Simulation summary

compound; space group; functional; rigidity modulus [GPa]; modulus of elasticity in tension [GPa]
Ga3Rh10Ti7; C2/m, no. 12; r2SCAN meta-GGA; 70; 188
Pd3Ni3Hf2; P63/mmc, no. 194; r2SCAN meta-GGA; 94; 243